DFT results

- Fe4PtPd (F-43m), Au substituting for Fe, 6.25% Au: DFT (PBEsol) average DOS within approximately ±0.4 eV of the Fermi level 0.843 states/eV per atom, spin polarization around the Fermi energy -13.91 %, total spin moment ms of the cell 38.45 Bohr magnetons, maximum local spin moment 2.452 Bohr magnetons
- Ti4MnRh3 (P4/mmm), (110) facet, film 4.2 angstroms in thickness: hybrid DFT (HSE06) average DOS within approximately ±0.2 eV of the Fermi level 0.552 states/eV per atom